At the r2SCAN, with HSE06's ε∞ level, Mg2VO3 [P-3m1] shows a static dielectric constant of 9.3. According to r2SCAN's bands with HSE06+D3's correction to the gap (with spin-orbit coupling), ottemannite Sn2S3 (temperature: 600, carriers: holes, doping: 19) has a computed band gap with spin-orbit coupling of 1.05 eV. In experiments on Sn2S3 (Pnma), the band gap is 1.1 eV (single crystal, 300 K, indirect, XPS and IPES).